[r2SCAN + SOC] Sn2PtNiZr2 [Pm, No. 6]: r2SCAN gap with SOC = 0.44 eV
[r2SCAN + SOC] MgSr2N2 [Ibam, No. 72]: r2SCAN gap with SOC = 1.40 eV
[r2SCAN + SOC] Na2SnC4O8 [C2/c, No. 15]: r2SCAN gap with SOC = 3.11 eV
[r2SCAN + SOC] Pb2KRbAs2 [P3m1, No. 156]: r2SCAN gap with SOC = 0.36 eV
[r2SCAN + SOC] MgAgF3 [R-3, No. 148]: r2SCAN gap with SOC = 2.39 eV
[r2SCAN + SOC] TcSO6F [P21/c, No. 14]: r2SCAN gap with SOC = 3.26 eV
[r2SCAN + SOC] CuRb5O2Te [P4/mmm, No. 123]: r2SCAN gap with SOC = 1.10 eV
[r2SCAN + SOC] K4US5 [I4]: r2SCAN gap with SOC = 0.91 eV
[r2SCAN + SOC] Au2Se4O11 [C2/c, No. 15]: r2SCAN gap with SOC = 1.99 eV
[r2SCAN + SOC] BiSr2BaNa3As2 [Amm2, No. 38]: r2SCAN gap with SOC = 0.91 eV
[r2SCAN + SOC] Hg3S2F2 [I213, No. 199]: r2SCAN gap with SOC = 2.39 eV
[r2SCAN + SOC] Ba4SrH10 [R-3m]: r2SCAN gap with SOC = 1.47 eV
[r2SCAN + SOC] C15H15NO5 [P-1, No. 2]: r2SCAN gap with SOC = 2.66 eV
[r2SCAN + SOC] SrAl2Si2O8 [P21/c]: r2SCAN gap with SOC = 5.57 eV
[r2SCAN + SOC] ThAuTlTe3 [Cmcm, No. 63]: r2SCAN gap with SOC = 1.15 eV
[r2SCAN + SOC] PbTlCsBr6 [P312, No. 149]: r2SCAN gap with SOC = 1.59 eV
[r2SCAN + SOC] C24H34O6 [C2, No. 5]: r2SCAN gap with SOC = 4.00 eV
[r2SCAN + SOC] PaLiK2Te4 [P2/m, No. 10]: r2SCAN gap with SOC = 0.72 eV
[r2SCAN + SOC] Mg4GeS6 [Cc, No. 9]: r2SCAN gap with SOC = 2.53 eV
[r2SCAN + SOC] ZrTe6Cl6 [Pbcm]: r2SCAN gap with SOC = 1.24 eV
[r2SCAN + SOC] SnPtS [Pca21, No. 29]: r2SCAN gap with SOC = 0.76 eV
[r2SCAN + SOC] Sr3AsN [Pm-3m]: r2SCAN gap with SOC = 0.76 eV
[r2SCAN + SOC] Ag2BaS2 [P-3m1, No. 164]: r2SCAN gap with SOC = 1.37 eV
[r2SCAN + SOC] defect chalcopyrite mercury gallium telluride: r2SCAN gap with SOC = 0.90 eV